Simulation summary

## trigonal Cd3SSeTe (space group P3m1, no. 156)
PBEsol results
lowest optical phonon at the zone centre (negative if imaginary): 20.21 cm⁻¹

## tetragonal Sc2Se2Te (space group I-4m2, no. 119)
PBEsol results
lowest optical phonon at the zone centre (negative if imaginary): 26.13 cm⁻¹